Computed values

ThSi2 [P6/mmm], (10-11) surface, 10.7 Å film / HISS / work function 3.8 eV
Sn₂TiS₆, titanium-site scandium (Sc_{Ti}) in a sheet, 1 out of 4 / TM / work function 6.9 eV
VRh2 [Pnma], (100) surface, 10.3 Å film / v2-sregTM / work function 4.5 eV
YNi2Ga [R-3m], (11-20) surface, 12.3 Å film / AM05 / work function 3.7 eV
Pd₇ScGe₂, (100)-oriented slab, thickness t ≈ 8 Å (ordered-cell indices), Pt substitution at the outermost Pd sites / HSE12s / work function 4.9 eV
Ru2CoNi2Al3 [R3m], (11-20) surface, 10.2 Å film / HSE06 / work function 4.8 eV
Rh₂Ca₂Sb (100) surface [C2/c, no. 15], 9.6 Å thick layer / optPBE-vdW / work function 3.5 eV
V₂TiC₂, (112̄0)-oriented slab, thickness t ≈ 7 Å (ordered-cell indices), Mo substitution at the outermost Ti sites / r2SCAN (remark: doubtful) / work function 3.9 eV
SnCu₂LaSb, (110)-oriented slab, thickness ≈ 9 Å, indexed as {100} in the underlying tetragonal cell, Au substituted for the outermost Cu / HSE06 / work function 4.0 eV
In₅YLa₄ (110) surface [P4/mmm, no. 123], 8.1 Å thick layer / r2SCAN (remark: doubtful: the cell's symmetry or starting geometry may have kept it from a lower structure) / work function 3.4 eV
Co₅MoTi₆ (010) surface [Cmmm, no. 65], 18.8 Å thick layer / HISS / work function 4.5 eV
Cu₂NiMo (110) surface [P4mm, no. 99], 3.7 Å thick layer / LDA / work function 4.9 eV
HfNiAs₂, (001)-oriented slab, thickness t ≈ 13 Å (ordered-cell indices), P substitution at the outermost As sites / SCAN+rVV10 / work function 4.7 eV
Ti4GeSi [P4/mcc], (101) surface, 7.7 Å film / PBEsol / work function 3.7 eV
ZnAu₂Sc (110) surface [Fm3̄m, no. 225], 4.6 Å thick layer / optPBE-vdW / work function 4.3 eV
Ni₂ScB₂C, (100)-oriented slab, thickness t ≈ 8 Å (ordered-cell indices), Cu substitution at the outermost Ni sites / HSE06 (remark: doubtful) / work function 4.6 eV